First-principles data

Within r2SCAN, an O atom (neighbours Zn at 2.09 Å (which has 4 O), In at 2.10 Å (4 O), In at 2.29 Å (6 O), In at 2.34 Å (6 O); H at 2.17 Å; 2.17 Å from the defect) at interstitial H (charge 0; as H on metal; nearest metals Zn at 1.7 Å, In at 2.1 Å, In at 2.7 Å, In at 3.1 Å and Ga at 3.3 Å) in amorphous-phase InGaZnO4 (remark: a learned potential made the glass; the structure isn't a minimum in HSE06; this form is never the stable one in HSE06) is found to have a Ns↑ − Ns↓ in the atom's PAW sphere of 0.007 electrons and a np↑ − np↓ within the atomic PAW sphere of 0.167 electrons.